zinc(II) oxide (ZnO), Ag-Mg pair (Ag_Zn–Mg_Zn), charge +1, spin 1, about C1 symmetry, nucleus: Zn with 4 O at 1.95 to 2.02 Å, 3.41 Å from the atom with the most spin; HSE06 hybrid DFT (remark: the isotropic part lacks core polarization); ⁶⁷Zn principal hyperfine coupling constant (smallest in magnitude) -4.91 MHz; principal component of A(⁶⁷Zn) with the second-largest absolute value -5.45 MHz; ⁶⁷Zn HFC tensor eigenvalue of greatest magnitude -7.04 MHz